orthorhombic Au₂Ba₂Sn in Immm, (1 0 0)-oriented surface, 7.1 Å film / GGA-PBEsol / work function: 2.82 eV
trigonal F₃FrK₂ in P3̄m1 / HSE / lattice constant a: 3.994 Å / lattice constant c: 9.843 Å
monoclinic Ag₃BiTe₄ in C2/m, P on the Te site (P_Te) (next to 4 Ag and 2 Bi), 1 in 12 / r²SCAN / lattice constant a: 11.71 Å / lattice constant b: 8.463 Å / lattice constant c: 4.381 Å / mean distance from the doped site to its 6 nearest neighbours: 2.780 Å / change in volume per atom: -2.851 %
K2Se5 in C2/m, (110) surface, 12.3 Å film / r²SCAN / surface energy: 0.17 J/m²
Ga4Al2N3P3 in P2 / optB86b-vdW / computed gap between filled and empty levels: 0.000 eV
Sr3InO in Pmma / HSE / density of states within about 0.4 eV of the Fermi level: 0.432 states/eV per atom
CeNi2 in Fd-3m, Mn substituting for Ni, 1 in 16 / r²SCAN / lattice constant a: 7.115 Å / mean distance from the doped site to its 6 nearest neighbours: 2.578 Å / change in volume per atom: -0.209 %
tetragonal AgCu₂Hf₂Pd in I4/mmm / r²SCAN / density of states within about 0.4 eV of the Fermi level: 0.356 states/eV per atom / shear modulus (Hill average): 56.61 GPa / Young's modulus (Hill average): 151.1 GPa / highest zone-centre vibration of the computed cell: 195.4 cm⁻¹ / energy of mixing from HfPdCu and HfAgCu in the P4/mmm structure: -21.63 meV/atom / Poisson's ratio (Hill average): 0.335
AuI in C2/m, sheet, 1 layer / sX-LDA / computed band gap: 2.83 eV
rhombohedral Au₂Ca₄Ge in R3̄m / PET-OMat-S (machine-learned potential) / volume: 27.3 Å³ per atom
cubic FeSSe in P2₁3, (0 0 1)-oriented surface, 8.3 Å film / LDA / electron affinity: 4.79 eV
monoclinic barium iridate in C2/m, Co on the Ir site (Co_Ir) (site 2 of 4), 1 in 6 / r²SCAN / lattice constant a: 10.00 Å / lattice constant b: 5.741 Å / lattice constant c: 14.91 Å / mean distance from the doped site to its 6 nearest neighbours: 1.921 Å / change in volume per atom: -1.895 %
rhombohedral ordered ScTe₀.₅S₀.₅ in R3m, (112̄0)-oriented surface, 3.8 Å film / r²SCAN / work function: 3.66 eV
trigonal Mn₂NiO₈ in P3̄ / rVV10 / formation energy: -1.29 eV per atom
monoclinic ordered Hf₀.₄Zr₀.₆C in C2/m, (1 0 0)-oriented surface, 14.2 Å film / GGA-PBEsol / work function: 3.63 eV
trigonal CoLaO₆Po in P312 / r²SCAN / lowest optical phonon at the zone centre (negative if imaginary): 115.1 cm⁻¹
monoclinic MnNi₅Pt₆ in P2/m, (0 0 1)-oriented surface, 12.9 Å film / GGA-PBEsol / surface energy: 1.96 J/m²
orthorhombic Au₂BaGeTe₄ in I222, (0 1 0)-oriented surface, 7.9 Å film / HSE / computed band gap: 1.94 eV
CoCu8 in I4/mmm, (001) surface, 7.1 Å film / r²SCAN / surface energy: 1.81 J/m²
tetragonal CoPdTi₂ in P4/mmm, (1 1 0)-oriented surface, 9.9 Å film / r²SCAN+rVV10 (remark: doubtful) / work function: 4.09 eV
triclinic Ag₂Au₁₀La in P1̄, neutral H interstitial (Hᵢ), 26-atom cell / WC / density of states within about 0.4 eV of the Fermi level: 0.301 states/eV per atom
tetragonal CaIn₇Ir₂ in I4/mmm / HSE / computed band gap: 0.00 eV
monoclinic CdCu₂Se₃SiTe in Cm, (0 1 0)-oriented surface, 12.3 Å film / HSEsol / electron affinity: 4.05 eV
CuNb2O6 in P-1, (100) surface, 14.6 Å film / r²SCAN (remark: not the ground state) / computed band gap: 1.08 eV [observed: CuNb2O6 (phase not stated): band gap 1.9 eV (powder, p-type, solution combustion synthesis, calcined at 600 C)]